First-principles data

formula & space group & case & method & result \\
\hline
β-Li$_2$O$_3$Ti(001) surface & C2/c, monoclinic & half a plane of Li termination above 3 O & DFT (r2SCAN) & outer atoms move out from slab middle (Li) -0.43 Å \\
S$_5$SnSr$_2$(041) surface & P2$_1$2$_1$2, orthorhombic & S (out of SnS$_5$) termination above Sr$_4$S$_3$, 2 S, SnS$_4$ (out of SnS$_5$) and Sn & DFT (r2SCAN) & outer atoms move out from slab middle (S) -0.07 Å \\
B1 HfN(110) surface & - & half a plane of HfN termination above HfN & DFT (r2SCAN) & outer atoms move out from slab middle (Hf) -0.21 Å; outer atoms move out from slab middle (N) -0.08 Å \\
BBaBiS$_4$(001) surface & C2/m, monoclinic & 2 S termination above B & DFT (r2SCAN) & outer atoms move out from slab middle (S) -0.08 Å \\